Simulation summary

formula & symmetry & functional & remark & result \\
\hline
orthorhombic GaInSSe & Pmn2$_1$ & PET-MAD-S 1.6 (machine-learned potential) & doubtful: it relaxed to a cell whose proportions differ from the given one's by over 8% & Voigt–Reuss–Hill shear modulus 16.57 GPa; E$_{Hill}$ 39.93 GPa; Hill-averaged Poisson ratio 0.205; polycrystalline longitudinal elastic wave velocity v$_l$ 3.009 km s⁻¹; S-wave velocity of the polycrystalline material 1.832 km s⁻¹; elastic Debye temperature θ$_D$ 206.4 K \\
orthorhombic AsGa$_3$PSb & C222 & PBEsol & - & Voigt–Reuss–Hill shear modulus 40.44 GPa; E$_{Hill}$ 100.8 GPa; Hill-averaged Poisson ratio 0.246; hardness (Vickers, empirical estimate) 6.107 GPa; polycrystalline longitudinal elastic wave velocity v$_l$ 4.841 km s⁻¹ \\